Simulation summary

compound & system & theory & remark & result \\
\hline
α-cristobalite SiO$_2$(101) with 4.9 single Si-OH groups per nm² & reaction O-HfCl3* + H2S → O-HfCl2(SH)* + HCl (co-reactant's ligand exchange; following O-H* + HfCl4 → O-HfCl3* + HCl; the grafted Hf is bonded to one O and one OH of the surface), surface cell area 1.63 nm² & r²SCAN+rVV10 & - & zero-point correction to the adsorption energy before reaction 0.09 eV; zero-point correction to the reaction energy (from the separated reactants to the separated products) -0.01 eV \\
Si(111) whose top-layer Si atoms each carry one F & etch step (*Si)3SiF + H(g) → (*Si)2SiHF + *Si• (H• breaking the Si-Si back bond), surface unit cell of 1.15 nm² & r²SCAN+rVV10 & - & zero-point correction to the adsorption energy before reaction 0.03 eV \\
bare monoclinic HfO2(001) & etch step *HfBr + HBr(g) → *HfBr-Br + H (on 1 O) (HBr splitting its H-Br bond; once the site has reacted with 1 HBr), 1.06 nm² cell & r²SCAN+rVV10 & the surface is metastable, as it has a lower form & zero-point correction to the adsorption energy before reaction 0.05 eV; zero-point correction to the reaction energy (from the separated reactants to the product) 0.17 eV \\
chlorine-passivated (2×1) reconstruction of the silicon (001) surface, outside the reaction site & reaction SiCl2(g) → SiCl2* (addition to dangling bonds; the Si atom bridges the two sites) at the two atoms of one dimer (bare Ge and bare Ge), surface cell area 2.36 nm² & r²SCAN+rVV10 & one of the step's bonds has already formed & zero-point correction to the adsorption energy before reaction 0.05 eV \\